First-principles data

CrGaNiO4 (Imma) | r²SCAN+U | calculated minimum direct band gap 2.68 eV
CeNa3Sb2S6 (C2/m) | HSE06 | calculated minimum direct band gap 2.56 eV
BiRuSbO6 (P-31c) | HSE06 | calculated minimum direct band gap 1.77 eV
RbK2PaS4 (P2/m) | HSE06 | calculated minimum direct band gap 2.95 eV | calculated band gap with SOC 2.52 eV | calculated smallest direct gap including spin–orbit coupling (SOC) 2.74 eV
EuCmV2O8 (I-4m2) | r2SCAN | calculated minimum direct band gap 0.22 eV
silver hexacyanocobaltate (P-31m) | HSE06 | calculated minimum direct band gap 4.98 eV | calculated band gap with SOC 4.81 eV
CrAl2Cl8 (Pca2_1) | HSE06 | calculated minimum direct band gap 3.49 eV
ordered SnTe0.25S0.75 (Pmn2_1) | HSE06 | calculated minimum direct band gap 0.79 eV | calculated band gap with SOC 0.61 eV | calculated smallest direct gap including spin–orbit coupling (SOC) 0.62 eV
CrPSe2S2 (C2/m) | HSE06 | calculated minimum direct band gap 1.46 eV
MnSb2F8 (C2/m) | HSE06 | calculated minimum direct band gap 5.23 eV | calculated band gap with SOC 5.11 eV
C22H20N4O6 (P-1) | HSE06 | calculated minimum direct band gap 3.42 eV | calculated band gap with SOC 3.30 eV
ordered Rb0.5Na1.5CuP (Pm) | HSE06 | calculated minimum direct band gap 1.56 eV | calculated band gap with SOC 1.20 eV
Ag2BaSiTe2S2 (Fmm2) | HSE06 | calculated minimum direct band gap 1.76 eV | calculated band gap with SOC 1.72 eV | calculated smallest direct gap including spin–orbit coupling (SOC) 1.74 eV
MnCe2O4 (Fd-3m) | HSE06 | calculated minimum direct band gap 1.88 eV
ThBaNa2Te4 (P2/m) | HSE06 | calculated minimum direct band gap 1.88 eV | calculated band gap with SOC 1.64 eV | calculated smallest direct gap including spin–orbit coupling (SOC) 1.64 eV
UCu2Li2Te4 (C2/m) | HSE06 | calculated minimum direct band gap 0.86 eV